Calculated properties

We ran DFT (PBEsol) on trigonal TiV3In2Si2 (P3m1, No. 156) and found that its net spin moment is 0.02 μ_B/atom.
We ran HSE03 on Fe2MnPdNi4 (P4/mmm) and found that its net spin moment is 1.64 μ_B/atom.